Ag2 Ge1 S3 (space group P2_1/c, no. 14) by r2SCAN -> mean electron mass 0.22 m_e
As1 Cr1 S1 (space group Pca2_1, no. 29) by r2SCAN -> mean electron mass 1.10 m_e
Cl3 In1 K1 (space group P-3, no. 147) by r2SCAN+rVV10 -> mean electron mass 1.10 m_e
Cl8 Hg3 Rb2 (space group C2/m, no. 12) by r2SCAN+rVV10 -> mean electron mass 0.68 m_e